transition-state theory on optB88-vdW//r2SCAN+rVV10 (no better than guessing on published processes) gives the initial uptake of tricarbonyl(trimethylenemethane)ruthenium after the inhibitor acetylacetone (enol) (100 Pa; a full layer wherever it stays) on natively oxidized Cu (modeled by Cu₂O(100), 5.6 μ-OH/nm²) vs amorphous SiO₂ (4.1 OH/nm²) (precursor at 10 Pa) (remark: r2SCAN+rVV10 missed its lab check on sticking probabilities; first steps on ideal surfaces, not a film's selectivity; one patch of a glass that a learned potential made; the limits are for a further step that takes 1 s or no time; the reference surface relaxed to a lower form; the slab has a lower form; this approach missed its lab check on selectivity; uptake on oxidised Cu is rough) a lower limit of log10 of the uptake rate on oxidised Cu over that on SiO2 (250 °C) of -16.7, a lower limit of log10 of the uptake rate on oxidised Cu over that on SiO2 (350 °C) of -13.9, a upper limit of log10 of the uptake rate on oxidised Cu over that on SiO2 (250 °C) of -14.4 and a upper limit of log10 of the uptake rate on oxidised Cu over that on SiO2 (350 °C) of -10.0.